Simulation summary

trigonal Fe3Mn4Sb3 [#164] by r2SCAN+rVV10 => average volume per atom 16.9 Å^3/atom
delta-MoN [#186] by r²SCAN => ΔHf -0.51 eV per atom [experiment: MoN (phase not stated): formation enthalpy -17 kcal/mol]
ZrMnFe [Amm2] by r²SCAN => average volume per atom 15.6 Å^3/atom
orthorhombic AlGa2La2N5 [#62], treated as non-magnetic by r²SCAN => computed min. direct gap 2.34 eV